Calculations on Tl₂CsHCl₄ in Fmm2, orthorhombic with r²SCAN+rVV10 yield a dNN(H–Cl) of 1.56 Å, a dNN(Tl–Cl) of 3.11 Å and a dNN(Cs–Cl) of 3.40 Å.
With r²SCAN+rVV10, we obtain for VSiTe in P4/nmm a first-neighbor distance r(Si–Si) of 2.43 Å, a dNN(V–Si) of 2.54 Å and a dNN(V–Te) of 2.79 Å.
Calculations on YRhSn3 in I4mm with r²SCAN yield a dNN(Rh–Sn) of 2.50 Å and a dNN(Y–Sn) of 3.38 Å.
Calculations on C₁₁H₁₃BrN₂O₂ in P2₁, monoclinic with r²SCAN+rVV10 yield a dNN(H–O) of 1.00 Å, a dNN(H–N) of 1.01 Å, a dNN(C–H) of 1.08 Å, a dNN(C–O) of 1.22 Å, a dNN(C–N) of 1.37 Å and a first-neighbor distance r(C–C) of 1.38 Å.
With r²SCAN, we obtain for PtRh₆Ni₅ in Cmmm, orthorhombic a dNN(Ni–Rh) of 2.57 Å, a first-neighbor distance r(Ni–Ni) of 2.58 Å and a dNN(Ni–Pt) of 2.65 Å.
With r²SCAN+rVV10, we obtain for Ba3Bi5 in Fdd2 a first-neighbor distance r(Bi–Bi) of 3.10 Å and a dNN(Ba–Bi) of 3.59 Å.
With r²SCAN, we obtain for PtPbO₂ in Imma, orthorhombic a dNN(Pt–O) of 2.04 Å and a dNN(Pb–O) of 2.38 Å.
With r²SCAN, we obtain for Ga₄Rh₅Mo in P4/mmm, tetragonal a dNN(Rh–Ga) of 2.58 Å and a dNN(Mo–Rh) of 2.75 Å.
Calculations on Pt5GaSb in P4/mmm with r²SCAN yield a dNN(Pt–Sb) of 2.69 Å, a dNN(Pt–Ga) of 2.76 Å and a first-neighbor distance r(Pt–Pt) of 2.76 Å.
Calculations on TlNiO3 in P21/c with r²SCAN+U yield a dNN(Ni–O) of 1.90 Å and a dNN(Tl–O) of 2.22 Å.
With r²SCAN+rVV10, we obtain for C₅H₁₃ClN₂O₂S in P2₁/m, monoclinic a dNN(H–N) of 1.03 Å, a dNN(C–H) of 1.09 Å, a dNN(O–S) of 1.44 Å, a dNN(C–N) of 1.48 Å and a dNN(H–Cl) of 2.06 Å.
With r²SCAN, we obtain for KRhS₂O₈ in C2/m, monoclinic a dNN(S–O) of 1.44 Å, a dNN(Rh–O) of 2.02 Å and a dNN(K–O) of 2.80 Å.
Calculations on AuPd₂Sr₂ in Immm, orthorhombic with r²SCAN yield a first-neighbor distance r(Pd–Pd) of 2.75 Å, a dNN(Pd–Au) of 2.78 Å and a dNN(Sr–Pd) of 3.08 Å.
With r²SCAN, we obtain for IrCaNa₂O₄ in P2/m, monoclinic a dNN(Ir–O) of 2.05 Å, a dNN(Ca–O) of 2.28 Å and a dNN(Na–O) of 2.31 Å.
Calculations on FeMn₅V₄ in P4/mmm, tetragonal with r²SCAN yield a dNN(V–Mn) of 2.53 Å and a dNN(Mn–Fe) of 2.58 Å.
Calculations on Sr2GdRuO6 in C2/m with r²SCAN yield a dNN(Ru–O) of 1.95 Å, a dNN(Gd–O) of 2.25 Å and a dNN(Sr–O) of 2.53 Å.
Calculations on Ga₂Rh₃Cr in P3̄m1, trigonal with r²SCAN yield a dNN(Rh–Ga) of 2.56 Å and a dNN(Cr–Rh) of 2.61 Å.
Calculations on Pd5Sn in Cmme with r²SCAN yield a dNN(Pd–Sn) of 2.76 Å and a first-neighbor distance r(Pd–Pd) of 2.77 Å.
With r²SCAN+rVV10, we obtain for AcLa₂Rb₃Te₆ in C2/m, monoclinic a dNN(La–Te) of 3.25 Å, a dNN(Ac–Te) of 3.33 Å and a dNN(Rb–Te) of 3.62 Å.
With r²SCAN+rVV10, we obtain for C₈H₂₄AsInSi₂ in P1̄, triclinic a dNN(C–H) of 1.09 Å, a dNN(Si–C) of 1.87 Å, a dNN(In–C) of 2.18 Å and a dNN(Si–As) of 2.34 Å.
Calculations on Ga₆Zn₆Mg in P6/mmm, hexagonal with r²SCAN yield a first-neighbor distance r(Zn–Zn) of 2.58 Å, a first-neighbor distance r(Ga–Ga) of 2.64 Å, a dNN(Zn–Ga) of 2.74 Å and a dNN(Mg–Ga) of 2.98 Å.
With r²SCAN, we obtain for SrMg4Al in Pmma a dNN(Mg–Al) of 2.74 Å and a dNN(Sr–Al) of 3.27 Å.
With r²SCAN, we obtain for ZrDyLiS₄ in Imma, orthorhombic a dNN(Li–S) of 2.44 Å, a dNN(Zr–S) of 2.56 Å and a dNN(Dy–S) of 2.71 Å.
Calculations on VTl₄F₇ in C2/m, monoclinic with r²SCAN+U yield a dNN(V–F) of 1.91 Å and a dNN(Tl–F) of 2.46 Å.
With r²SCAN, we obtain for NbYON₂ in Pmc2₁, orthorhombic a dNN(Nb–N) of 1.93 Å, a dNN(Nb–O) of 2.05 Å, a dNN(Y–N) of 2.26 Å and a dNN(Y–O) of 2.28 Å.
With r²SCAN, we obtain for PaHoBa₂O₆ in Fm3̄m, cubic a dNN(Pa–O) of 2.17 Å, a dNN(Ho–O) of 2.22 Å and a dNN(Ba–O) of 3.10 Å.
With r²SCAN, we obtain for Cs2RbGdF6 in P21/c a dNN(Gd–F) of 2.22 Å, a dNN(Rb–F) of 2.73 Å and a dNN(Cs–F) of 2.99 Å.
Calculations on NbOICl₂ in C2, monoclinic with r²SCAN+rVV10 yield a dNN(Nb–O) of 1.80 Å, a dNN(Nb–Cl) of 2.29 Å and a dNN(Nb–I) of 2.65 Å.
Calculations on Cu₃BiO₆ in Cmmm, orthorhombic with r²SCAN yield a dNN(Cu–O) of 1.82 Å and a dNN(Bi–O) of 2.29 Å.
With r²SCAN, we obtain for InMgCa in Pnma, orthorhombic a dNN(Mg–In) of 2.92 Å and a dNN(Ca–In) of 3.37 Å.
With r²SCAN, we obtain for Re₃YbO₁₂ in P6₃/m, hexagonal a dNN(Re–O) of 1.70 Å and a dNN(Yb–O) of 2.31 Å.
With r²SCAN, we obtain for VCr3Ir12 in P4/mmm a dNN(Cr–Ir) of 2.67 Å, a first-neighbor distance r(Ir–Ir) of 2.68 Å and a dNN(V–Ir) of 2.68 Å.